Simulation summary

amorphous InGaZnO4 with 6.9×10¹⁴ OH/cm², reaction O-H* + O-Zr(C5H5)(NMe2)2* → (O)2Zr(C5H5)(NMe2)* + HNMe2 (later ligand exchange; following O-H* + ZrCp(NMe2)3 → O-Zr(C5H5)(NMe2)2* + HNMe2; the grafted Zr is bonded to two O of the surface), surface cell area 1.16 nm² by HSE06-D3(BJ)//r2SCAN+rVV10 (remark: r2SCAN+rVV10 missed its lab check on barriers; a higher saddle may lie on the way; may be largely strain; one patch of a glass that a learned potential made) → activation barrier 0.82 eV, backward barrier from the adsorbed products 0.58 eV, effective energy barrier including the desorption step (largest climb from any state to any later state) 1.56 eV
Si-substituted polar orthorhombic HfO2 (6.25% of cation sites) with plane-by-plane dopant filling of adjacent cation planes normal to the Pca2_1 c axis, supercell of Hf30Si2O64, σij = 0 for all components by HSE06 (remark: not checked against measurements; uncertain, as one strain is very soft) → Hill bulk modulus, BH 181 GPa, Hill shear modulus, GH 86 GPa